DFT (r2SCAN) gives Ti5As3N (No. 193) a plasma energy ħω_p of 2.27 eV, a root-mean-square Fermi velocity of 1.93 ×10⁵ m/s, a resistivity–mean free path product (ρλ) of 20.2 ×10⁻¹⁶ Ω m², a minimum plasma frequency of 1.87 eV, a largest principal value of ωp of 2.91 eV and a ρλ along the most favorable axis of 13.7 ×10⁻¹⁶ Ω m².
DFT (r2SCAN) predicts that MgRuPtAl (No. 216) has a Fermi-level DOS projected onto Ru 4d orbitals (per eV per Ru atom) of 0.65, a Fermi-level DOS projected onto Pt 5d orbitals (per eV per Pt atom) of 0.12 and a Fermi-level DOS projected onto Al 3p orbitals (per eV per Al atom) of 0.18.
DFT (r2SCAN) gives CaLa2O4 (No. 227) an n-type DOS effective mass of 1.5 m0, an effective conduction band density of states (300 K) of 4.4e+19 per cm³, a gap to the next-higher conduction band of 0.00 eV, a hole effective mass mp* of 4.6 m0, a DOS effective mass m*_DOS (holes) of 10 m0 and an effective valence band density of states (300 K) of 8.3e+20 per cm³.
DFT (r2SCAN) gives La5Ru2Sb (No. 140) an imaginary part of the interband dielectric function at 0.5 eV of 86, an imaginary part of the interband dielectric function at 0.75 eV of 41, an imaginary part of the interband dielectric function at 1 eV of 24, an imaginary part of the interband dielectric function at 1.25 eV of 27, an imaginary part of the interband dielectric function at 1.5 eV of 26 and an imaginary part of the interband dielectric function at 2 eV of 21.
DFT (r2SCAN) gives Ba2Ag3Zn4In (P-4m2) a volume-specific absorption cross-section σ_abs/V of a small sphere in H₂O (400–700 nm) of 25 μm²/μm³ and a volume-specific absorption cross-section σ_abs/V of a small sphere in H₂O (700–1350 nm) of 4.2 μm²/μm³.
r²SCAN+U predicts that SrV2(PO4)2·2H2O (C2/m) has a 3d-projected electron count per V site in the occupied bands of 3.5, a mean energy of the filled vanadium 3d states measured from the valence band edge of -1.00 eV, a 1s-projected electron count per H site in the occupied bands of 0.4, a mean energy of the filled hydrogen 1s states measured from the valence band edge of -10.46 eV, a 3p-projected electron count per P site in the occupied bands of 1.1 and a mean energy of the filled phosphorus 3p states measured from the valence band edge of -7.62 eV.
DFT (r2SCAN) predicts that Ca5MoN5 (Pbcm) has a second-order elastic constant C44 of 45.1 GPa, a second-order elastic constant C55 of 52.6 GPa and a second-order elastic constant C66 of 49.9 GPa.
DFT (r2SCAN) gives LaCuAs2 (No. 42) a reflectivity (450 nm) of 47 %, a reflectivity (550 nm) of 47 %, a reflectivity (633 nm) of 44 % and a reflectivity (650 nm) of 44 %.
DFT (r2SCAN) predicts that LaYSc2S4 (P2/m) has a reflectivity (450 nm) of 20 %, a reflectivity (550 nm) of 55 %, a reflectivity (633 nm) of 74 % and a reflectivity (650 nm) of 77 %.
r²SCAN+rVV10 gives Cs3BiBr6 (P42/m) a mean atomic volume of 38.4 Å3/atom.
DFT (r2SCAN) gives Sc2Pt2Ga (No. 15) a reflectance dip wavelength of 400 nm and a reflectivity at the bottom of the spectral dip of 41 %.
DFT (r2SCAN) gives LaRh2Bi2 (No. 129) a formation energy of -0.59 eV per atom.
DFT (r2SCAN) gives YHfRu2 (P4/mmm) an incompressibility of 158 GPa.
DFT (r2SCAN) predicts that Ca2Ga2Sn (No. 65) has a Fermi-level DOS projected onto Ca 3d orbitals (per eV per Ca atom) of 0.30, a Fermi-level DOS projected onto Ga 4s orbitals (per eV per Ga atom) of 0.052, a Fermi-level DOS projected onto Ga 4p orbitals (per eV per Ga atom) of 0.38, a Fermi-level DOS projected onto Sn 5s orbitals (per eV per Sn atom) of 0.068 and a Fermi-level DOS projected onto Sn 5p orbitals (per eV per Sn atom) of 0.38.
DFT (r2SCAN) predicts that ordered Ba0.75Ca0.25Zn2 (No. 156) has a first-neighbor distance r(Zn–Zn) of 2.63 Å, a minimum calcium–zinc bond distance d_min of 3.20 Å and a minimum barium–zinc bond distance d_min of 3.30 Å.
r²SCAN+rVV10 gives La5AsTe5 (C2/m) a 5d-projected electron count per La site in the occupied bands of 2.0, a 4f-projected electron count per La site in the occupied bands of 0.2, a mean energy of the filled lanthanum 4f states measured from the Fermi level of -2.44 eV, a 4s-projected electron count per As site in the occupied bands of 1.5, a mean energy of the filled arsenic 4s states measured from the Fermi level of -10.60 eV and a 4p-projected electron count per As site in the occupied bands of 3.8.